| formula | case | functional | remark | result |
|---|---|---|---|---|
| α-cristobalite SiO2(101) surface with 4.9 single silanols/nm² | etch step (*O)SiF3 + HF(g) + H2O(g) → *OH + H2O(g) + SiF4(g) (HF breaking the last Si-O back bond, with H2O as the proton's relay), simulation box with 1.63 nm² in-plane area | r2SCAN+rVV10 | the saddle covers only a later part of the step; the saddle covers only part of the step | barrier ZPE correction (referenced to the adsorbed initial state) 0.03 eV; zero-point energy difference, transition state minus isolated reactants 0.22 eV |
| amorphous mixed oxide of indium, gallium and zinc in the atomic proportions 2:1:3 | In atom (neighbours O at 2.15, 2.16, 2.19 and 2.44 Å; nearest metal Zn at 3.03 Å; 1.8 Å from the defect) with the most spin in its sphere at an O vacancy with one H 3.0 Å away (charge 0; as H on metal; the missing O was bonded to 2 In and 2 Zn; the metals nearest to the vacant site are In at 1.8 Å, Zn at 2.1 Å, Zn at 2.1 Å, Zn at 2.5 Å and Zn at 3.4 Å) | LAK on r2SCAN geometries | a learned potential made the glass; the structure isn't a minimum in HSE06; this form is never the stable one in HSE06 | s-like net spin within the atom's PAW radius 0.104 electrons; p contribution to the atom's net spin in its projector augmented-wave (PAW) sphere 0.074 electrons; on-site d spin population (PAW sphere) 0.004 electrons |